HSE06 (partly with r²SCAN force constants) + T-matrix gives a strontium atom occupying a carbon lattice site in β-silicon carbide (charge state +4) (remark: not checked against measurements; the defect's scattering is probably a little low; a charged defect's resonance can depend on the cell's size; from a small supercell, whose images affect the defect strongly; rough, as an atom is too loosely held to be harmonic) a lowest resonant phonon-scattering frequency (sharp or broad, from the scattering phase shifts) of 1.3 THz.